Task: estimate the Boltzmann equation in r2SCAN+rVV10 result for TlScSe2 (space group R-3m) (temperature: 300).
Answer: r2SCAN BTE lattice thermal conductivity at room temperature, averaged over x, y and z 1.76 W/(m·K), lowest principal lattice thermal conductivity at room temperature from the phonon Boltzmann equation with r2SCAN force constants 1.38 W/(m·K), r2SCAN Boltzmann-transport lattice thermal conductivity anisotropy (highest/lowest direction) at room temperature 1.41, mean ratio of phonon line width to phonon frequency at room temperature (DFT-BTE, r2SCAN) 4.06 % and proportion of κL due to wave-like phonon tunnelling at room temperature (Boltzmann equation, r2SCAN) 5.62 %